{"compound": "tetragonal Ba8Bi5Sb", "space_group": "I-4", "system": "121Sb Mössbauer spectrum", "method": "r2SCAN+rVV10", "Sb isomer shift relative to InSb [mm/s]": 0.86, "Sb quadrupole coupling constant [mm/s]": -1.38, "zz component of the Sb electric-field-gradient tensor in its principal axis system [×10²¹ V/m²]": 3.15, "Sb quadrupolar asymmetry parameter ηQ": 0.00}
{"compound": "orthorhombic La4SnCSb", "space_group": "Cmcm", "system": "121Sb Mössbauer spectrum", "method": "DFT-r2SCAN", "Sb isomer shift relative to InSb [mm/s]": 1.32, "Sb quadrupole coupling constant [mm/s]": 2.91, "zz component of the Sb electric-field-gradient tensor in its principal axis system [×10²¹ V/m²]": -6.64, "Sb quadrupolar asymmetry parameter ηQ": 0.71}
{"compound": "monoclinic Na2ZrSb2Se6", "space_group": "C2/m", "system": "121Sb Mössbauer spectrum", "method": "r2SCAN+rVV10", "Sb isomer shift relative to InSb [mm/s]": -7.80, "Sb quadrupole coupling constant [mm/s]": -1.41, "zz component of the Sb electric-field-gradient tensor in its principal axis system [×10²¹ V/m²]": 3.21, "Sb quadrupolar asymmetry parameter ηQ": 0.40}
{"compound": "orthorhombic Ca2SbF", "space_group": "Cmce", "system": "121Sb Mössbauer spectrum", "method": "r2SCAN+rVV10", "Sb isomer shift relative to InSb [mm/s]": 1.45, "Sb quadrupole coupling constant [mm/s]": 1.91, "zz component of the Sb electric-field-gradient tensor in its principal axis system [×10²¹ V/m²]": -4.35, "Sb quadrupolar asymmetry parameter ηQ": 0.25}
{"compound": "monoclinic Pd5Sb", "space_group": "C2/m", "system": "121Sb Mössbauer spectrum", "method": "DFT-r2SCAN", "Sb isomer shift relative to InSb [mm/s]": 1.91, "Sb quadrupole coupling constant [mm/s]": -2.35, "zz component of the Sb electric-field-gradient tensor in its principal axis system [×10²¹ V/m²]": 5.36, "Sb quadrupolar asymmetry parameter ηQ": 0.51}
{"compound": "NaBe4SbO7", "space_group": "P63mc", "system": "121Sb Mössbauer spectrum", "method": "DFT-r2SCAN", "Sb isomer shift relative to InSb [mm/s]": 8.88, "Sb quadrupole coupling constant [mm/s]": 0.12, "zz component of the Sb electric-field-gradient tensor in its principal axis system [×10²¹ V/m²]": -0.29, "Sb quadrupolar asymmetry parameter ηQ": 0.00}
{"compound": "hexagonal CaCuSb", "space_group": "P63/mmc", "system": "121Sb Mössbauer spectrum", "method": "DFT-r2SCAN", "Sb isomer shift relative to InSb [mm/s]": 2.14, "Sb quadrupole coupling constant [mm/s]": 2.18, "zz component of the Sb electric-field-gradient tensor in its principal axis system [×10²¹ V/m²]": -4.96, "Sb quadrupolar asymmetry parameter ηQ": 0.00}
{"compound": "rhombohedral MnFe2Sb2(PO4)6", "space_group": "R-3", "system": "121Sb Mössbauer spectrum", "method": "DFT-r2SCAN", "Sb isomer shift relative to InSb [mm/s]": 9.75, "Sb quadrupole coupling constant [mm/s]": -0.76, "zz component of the Sb electric-field-gradient tensor in its principal axis system [×10²¹ V/m²]": 1.73, "Sb quadrupolar asymmetry parameter ηQ": 0.00}